DFT results

Task: estimate the r2SCAN result for Cu self-diffusion along the Σ13 (510)[001] symmetric tilt grain boundary in fcc Cu (remark: this method missed its lab check).
Answer: activation energy for diffusion along [001] (including any defect formation energy) 0.41 eV and activation energy for diffusion along [1-50] (including any defect formation energy) 1.50 eV

Q: What does r2SCAN give for Al self-diffusion along the Σ11 (113)[1-10] symmetric tilt grain boundary in fcc Al (remark: this method missed its lab check)?
A: The activation energy for diffusion along [1-10] (including any defect formation energy) is 0.91 eV and the activation energy for diffusion along [33-2] (including any defect formation energy) is 1.38 eV.

Q: What does r2SCAN give for O diffusion in fcc Rh (bulk) (remark: this method missed its lab check)?
A: The activation energy for diffusion (including any defect formation energy) is 1.53 eV.

Task: estimate the RPBE result for grain boundary diffusion of Pd along the Σ7 (321)[-111] symmetric tilt boundary in fcc Au (remark: the same calculation in r2SCAN missed its lab check).
Answer: activation energy for diffusion along [-111] (including any defect formation energy) 0.82 eV